Task: estimate the HSE06 result for a Cd₄AsSe₂I(100) slab in I4̄2m, No. 121 (6.2 Å film).
Answer: ⟨d_NN⟩ 2.565 angstrom, vertical distance between the film's topmost and bottommost nuclei 4.209 angstrom and min. internuclear distance 2.463 angstrom

Task: estimate the HSE06 result for tin-site thallium (Tl_Sn) in ScCuSnSe₂Te in Cmcm, No. 63 (1 in 6).
Answer: substitution energy -0.26 eV

Task: estimate the r2SCAN result for Ag substituting for In (11-fold site) in CaPtIn5 in P4/mmm (1 in 20).
Answer: lattice parameter a 4.693 angstrom, cell parameter along the c axis 7.482 angstrom, mean dopant–neighbour distance over the 11 closest atoms 3.112 angstrom and ΔV_atom/V_atom -0.882 %

Task: estimate the HSE06 result for the (10-10) surface of LaPdAg2In4 in R-3m (4.0 Å film).
Answer: work function φ 3.84 eV

Task: estimate the r²SCAN+rVV10 result for NiCu6 in P-1.
Answer: D(E) averaged from about 0.4 eV below to about 0.4 eV above E_F 0.456 states/eV per atom

Task: estimate the HISS+SOC result for a Nb₂Au(100) slab in P4/nmm, No. 129 (10.1 Å film) (remark: doubtful: it includes the strain energy of another functional's geometry).
Answer: surface energy per unit area 2.44 J/m²

Task: estimate the N12 result for a neutral missing niobium atom (V_Nb) (site 4 of 4) in TaNb₂P₃ in Cm, No. 8 (48-atom cell).
Answer: calculated energy of the lowest unoccupied state relative to the highest occupied state 0.000 eV

Q: What does r2SCAN give for Mo substituting for Cr in KLiCrO4 in I-4 (1 in 4)?
A: The lattice parameter a is 5.562 angstrom, the cell parameter along the c axis is 8.034 angstrom, the mean dopant–neighbour distance over the 4 closest atoms is 1.766 angstrom and the ΔV_atom/V_atom is 2.116 %.